{"formula": "Pd2AgZn", "sg": "Fm-3m", "xc": "HISS", "density of electronic states g(E) within roughly 0.2 eV on either side of the Fermi level [states/eV per atom]": 0.123}
{"formula": "SnPtS2Te2", "sg": "P3m1", "case": "under biaxial strain of +2% in the (0001) plane", "xc": "SCAN", "density of electronic states g(E) within roughly 0.2 eV on either side of the Fermi level [states/eV per atom]": 0.310}
{"formula": "WNi2", "sg": "Immm", "case": "under biaxial strain of -2% in the (001) plane", "xc": "PBEsol", "density of electronic states g(E) within roughly 0.2 eV on either side of the Fermi level [states/eV per atom]": 0.586, "Fermi-surface average of vF [10⁵ m/s]": 4.132, "energy relative to the unstrained structure [meV atom⁻¹]": 15.88, "average of the two in-plane principal stresses (tension taken as positive) [GPa]": -10.73}
{"formula": "Cu3Pt", "sg": "R-3m", "xc": "r²SCAN", "density of electronic states g(E) within roughly 0.2 eV on either side of the Fermi level [states/eV per atom]": 0.391, "Fermi-surface average of vF [10⁵ m/s]": 7.240}
{"formula": "Nb4Co3Ir", "sg": "I4/mmm", "case": "-3% uniaxial strain along [110]", "xc": "r²SCAN", "density of electronic states g(E) within roughly 0.2 eV on either side of the Fermi level [states/eV per atom]": 0.934, "energy relative to the unstrained structure [meV atom⁻¹]": 3.264, "uniaxial stress σ (positive in tension) [GPa]": -2.256}
{"formula": "CrIr3", "sg": "Pm-3m", "case": "under biaxial strain of -0.75% in the (110) plane", "xc": "PBEsol", "density of electronic states g(E) within roughly 0.2 eV on either side of the Fermi level [states/eV per atom]": 0.704, "Fermi-surface average of vF [10⁵ m/s]": 5.674, "spin polarization P close to the Fermi level [%]": 39.94, "largest on-site spin moment [μB]": 1.599, "energy relative to the unstrained structure [meV atom⁻¹]": 3.845, "average of the two in-plane principal stresses (tension taken as positive) [GPa]": -6.152}
{"formula": "Nb2CN", "sg": "Pmma", "xc": "r2SCAN+SOC", "density of electronic states g(E) within roughly 0.2 eV on either side of the Fermi level [states/eV per atom]": 0.451}
{"formula": "Hf3TiCN3", "sg": "Pm-3m", "xc": "OFR2", "density of electronic states g(E) within roughly 0.2 eV on either side of the Fermi level [states/eV per atom]": 0.360}